Formula, Space group, Functional, Theoretical bandgap energy [eV], experiment
cubic LiCs7Si8, #205, DFT-r2SCAN, 1.7, -
orthorhombic CuLaBaSe3, #63, DFT-HSE06, 2.0, -
CsP2N3F2, Pmn21, DFT-HSE06, 5.0, -
rhombohedral LiOCN, #160, DFT-HSE06, 6.3, -
monoclinic Cs4P2O7, #5, DFT-r2SCAN, 5.3, -
orthorhombic CrO3, #40, DFT-HSE06, 4.0, CrO3 (phase not stated): optical gap 2.0 eV (crystalline phase)
RaAl2Se4, C2, HSEsol, 3.5, -
monoclinic In2ZnNa2S5, #12, DFT-HSE06, 1.6, -